tetragonal CsPbIBr$_2$ (P4/mmm, tetragonal) was studied in LDA, where its electron effective mass equals 0.17 m_0.

Within r2SCAN, Bi1 Li4 Nb1 O12 Ta1 V1 (R3) is found to have an electron effective mass of 1.70 m_0.

Within PBEsol+D3(BJ), trigonal Cs$_3$Bi$_2$AsF$_{18}$ (P$\bar{3}$, trigonal) is found to have an electron effective mass of 1.62 m_0.

Ba2SiGeO6 (P21) was studied in r2SCAN, where its electron effective mass equals 0.45 m_0.

InGaAl₂Sb₂As₂ (Pm) was studied in LDA (remark: doubtful: the gap is so narrow that the bands may be inverted), where its electron effective mass equals 0.04 m_0.

cubic ZnCdGa$_4$O$_8$ (F$\bar{4}$3m, cubic) was studied in LDA (VWN), where its electron effective mass equals 0.22 m_0.

Within BLYP+D3, orthorhombic Mg$_3$ZnS$_4$ (Cmmm, orthorhombic) is found to have an electron effective mass of 0.26 m_0.

orthorhombic Cs$_2$Y$_2$Hg$_2$SeS$_5$ (Amm2, orthorhombic) was studied in PBEsol, where its electron effective mass equals 0.28 m_0.

Within PW91, half-Heusler ScPdSb (F-43m) (remark: doubtful: the gap is so narrow that the bands may be inverted) is found to have an electron effective mass of 0.84 m_0.

monoclinic ZnSnPAs (Cc, monoclinic) was studied in PBE (remark: doubtful: the gap is so narrow that the bands may be inverted), where its electron effective mass equals 0.02 m_0.

Within PBEsol, monoclinic ZnSiO$_3$ (C2/m, monoclinic) is found to have an electron effective mass of 0.33 m_0.

Within LDA, Li4Si3GeO10 (P1) is found to have an electron effective mass of 0.61 m_0.

Within PBE, KAgAlF5 (Pmmm) is found to have an electron effective mass of 0.65 m_0.

Li3AgF4 (Im-3m) was studied in revPBE+D3(BJ), where its electron effective mass equals 0.55 m_0.

Within PBE, AlF3 (Pm-3m) is found to have an electron effective mass of 0.61 m_0.

Within PBE+D3(BJ), YTaBr2Cl6 (P1) is found to have an electron effective mass of 2.22 m_0.

Within LDA, WMo3Te4SSe3 (Pm) is found to have an electron effective mass of 0.86 m_0.

Within PBE+D3(BJ), monoclinic SiS$_2$ (P2$_1$/c, monoclinic) is found to have an electron effective mass of 0.57 m_0.

Within revPBE+D3(BJ), tetragonal Rb$_2$FCl (P4/mbm, tetragonal) is found to have an electron effective mass of 0.45 m_0.

Within PBEsol+D3(BJ), 2H-SnS2 (P-3m1) is found to have an electron effective mass of 0.32 m_0.

trigonal TiSn$_2$SiO$_8$ (P3m1, trigonal) was studied in PBE, where its electron effective mass equals 0.74 m_0.

Within PBEsol, tetragonal ScInN$_2$ (P4/mmm, tetragonal) is found to have an electron effective mass of 0.11 m_0.

hexagonal BN (P$\bar{6}$m2, hexagonal) was studied in rev-vdW-DF2, where its electron effective mass equals 0.85 m_0.

trigonal Pb$_3$HfZrTiO$_9$ (P3m1, trigonal) was studied in PBEsol (remark: doubtful), where its electron effective mass equals 0.39 m_0.

A two-dimensional crystal of orthorhombic MgSn$_5$O$_6$ (Pmm2, orthorhombic) (1 layer) was studied in r2SCAN+D3(BJ), where its electron effective mass equals 1.49 m_0.

Ba2SrTiMoO8 (R3m) was studied in PBEsol, where its electron effective mass equals 3.08 m_0.

Within r2SCAN+rVV10, a two-dimensional crystal of trigonal GeH (P$\bar{3}$m1, trigonal) (1 layer) is found to have an electron effective mass of 0.07 m_0.

Within LDA (VWN), a two-dimensional crystal of trigonal WSSe (P$\bar{3}$m1, trigonal) (2 layers) is found to have an electron effective mass of 0.56 m_0.

orthorhombic Bi$_2$SnGeO$_7$ (Imma, orthorhombic) was studied in PBE, where its electron effective mass equals 0.63 m_0.

A two-dimensional crystal of orthorhombic MoSeTe (Pmma, orthorhombic) (1 layer) was studied in PBE+D3(BJ), where its electron effective mass equals 0.62 m_0.

Within rVV10, trigonal ScSnGeSbSe$_5$ (P3m1, trigonal) is found to have an electron effective mass of 0.55 m_0.

Within PBE, zincblende CdS (F$\bar{4}$3m, cubic) is found to have an electron effective mass of 0.12 m_0. As measured, CdS (phase not stated) has an electron mass of 0.2 m_e (isotropic).